* Hg1 Mg3 Te8 Zn4 [P3m1, No. 156], V_Zn^{0} (site 1 of 4), cell size N_atoms = 48: r²SCAN (remark: doubtful: the moment doesn't fit the electron count, so bands are partly filled on this k-mesh) M_tot per cell 1.535 Bohr magnetons, maximum local spin moment 0.179 Bohr magnetons
* O4 Ti1 V1 [I41md, No. 109], (110) facet, 11.4 Å slab: GGA-PBEsol magnetic moment 0.17 Bohr magnetons per atom
* Ca2 La1 Y1 [P4mm, No. 99]: r²SCAN+SOC calculated band gap Eg 0.00 eV
* Bi1 In1 Sn1 [P3m1, No. 156]: GGA-PBEsol DOS near EF (about ±0.4 eV) 0.481 states/eV per atom
* Ag4 Au5 Ge1 [P4/mmm, No. 123], (101) facet, 11.4 Å slab: GGA-PBEsol specific surface energy 1.08 J/m2
* Hg1 Mg1 Te4 Zn2 [R3m, No. 160], V_Zn^{0} (site 2 of 2), cell size N_atoms = 32: MS0 (remark: doubtful: the moment doesn't fit the electron count, so bands are partly filled on this k-mesh) M_tot per cell 0.727 Bohr magnetons, maximum local spin moment 0.113 Bohr magnetons
* Ba3 O9 Sr1 Ta2 [P-3m1, No. 164], Zn_Ta, sublattice concentration 1/4: HSE06 (remark: doubtful: it includes the strain energy of another functional's geometry) substitutional energy 12.60 eV
* N2 W1 Zr1 [P-6m2, No. 187], H_N (next to 2 W and 3 Zr), sublattice concentration 1/16: r²SCAN a-axis length 3.626 Å, c-axis length 4.447 Å, doped-site bond distance d_avg, averaged over the 5 nearest neighbours 2.103 Å, change in cell volume per atom -0.771 %
* Hf1 Mg1 N2 [R-3m, No. 166]: GGA-PBEsol formation energy -1.63 eV atom⁻¹
* Al4 Co2 Ir1 [Cmmm, No. 65]: WC DOS near EF (about ±0.4 eV) 0.475 states/eV per atom
* Mg2 O3 Zn1 [Ama2, No. 40]: EV93 calculated widest band gap in the vicinity of the Fermi level 2.481 eV, calculated energy of the lowest unoccupied state relative to the highest occupied state 2.481 eV
* Hg1 Mg1 S4 Zn2 [Cm, No. 8]: r²SCAN incompressibility 66 GPa
* Mo2 S5 Se1 Ti1 [Cm, No. 8], 2D slab, 1-layer-thick film: r²SCAN+D3(BJ) cleavage energy Ecl 0.46 J/m2
* Ge1 Hf1 O8 Ti2 [Immm, No. 71]: GGA-PBEsol mean atomic volume 10.6 A^3/atom
* Mo8 Nb1 Si6 V1 [C2, No. 5], v_Si^{0} (next to 8 Mo and 2 Si), cell size N_atoms = 32: r²SCAN DOS near EF (about ±0.4 eV) 0.636 states/eV per atom
* HfTi2Sb, (001) film, about 8 Å thick (on the ordered crystal's own axes), with Nb for the outermost Ti: GGA-PBEsol calculated band gap Eg 0.00 eV
* Rh2WO6 [P42/mnm]: LDA+U DOS near EF (about ±0.4 eV) 0.334 states/eV per atom
* CuTaNbSb3 [I212121]: r²SCAN D_calc 9.835 g/cm^3, average distance from each atom to its closest neighbor 2.791 Å, a-axis length 5.322 Å, cell parameter along the b axis 5.322 Å, c-axis length 16.76 Å, average distance d_avg from Nb to the 9 nearest atoms 2.880 Å
* NbRh5Si [P4/mmm], neutral N interstitial, 28-atom cell: r²SCAN+D3(BJ)+SOC DOS near EF (about ±0.4 eV) 0.640 states/eV per atom
* LiNbO3-type ZnSnO3 [R3c], Re substituting for Zn, 1 in 8: HISS calculated widest band gap in the vicinity of the Fermi level 1.437 eV, calculated energy of the lowest unoccupied state relative to the highest occupied state 1.277 eV, M_tot per cell 3 Bohr magnetons [lab value: undoped ZnSnO3 (R3c): band gap 3.4 eV]
* Ag1 Pd2 V1 [P4/mmm, No. 123]: HSE06 DOS near EF (about ±0.4 eV) 0.619 states/eV per atom
* Cu2 Ga1 La2 [P4/mbm, No. 127], (101) facet, 3.5 Å slab: r²SCAN+D4 WF 2.63 eV
* Cu2AsCl [P3m1], (11-20) surface, 10.0 Å film: r²SCAN (remark: doubtful) DOS near EF (about ±0.2 eV) 0.314 states/eV per atom
* Ge1 O8 Sn3 [Immm, No. 71], (010) facet, 9.9 Å slab: HSEsol calculated smallest direct gap 2.008 eV
* Ga6 N5 P1 [R3, No. 146], V_N^{0} (site 3 of 3), cell size N_atoms = 24: GGA-PBEsol (remark: doubtful) M_tot per cell 0.125 Bohr magnetons, maximum local spin moment 0.015 Bohr magnetons
* Ta2WMoS8 [Imm2], Br substituting for S (site 4 of 4), 1 in 16: r²SCAN DOS near EF (about ±0.4 eV) 0.384 states/eV per atom
* Sn4SSe7 [Cm], sheet, 2 layers: LDA (remark: doubtful) ionization potential 6.00 eV
* SnGe3 [R-3], (11-20) surface, 10.3 Å film: r²SCAN specific surface energy 0.70 J/m2
* Nb1 Si4 Ti1 [C2/m, No. 12], (100) facet, 13.6 Å slab: LDA WF 4.57 eV
* Ag3Al5 [P1], neutral Al vacancy (site 3 of 5), 32-atom cell: HSE12s (remark: doubtful) DOS near EF (about ±0.4 eV) 0.302 states/eV per atom
* Cd7Se3Te4 [P1], As substituting for Te (site 2 of 4), 1 in 8: r²SCAN a-axis length 4.435 Å, cell parameter along the b axis 7.756 Å, c-axis length 13.58 Å, doped-site bond distance d_avg, averaged over the 4 nearest neighbours 2.600 Å, change in cell volume per atom -1.746 %
* Mg1 S2 Se1 Zn2 [Cm, No. 8], S_Se^{0}, cell size N_atoms = 36: SG4 calculated widest band gap in the vicinity of the Fermi level 2.095 eV, calculated energy of the lowest unoccupied state relative to the highest occupied state 2.095 eV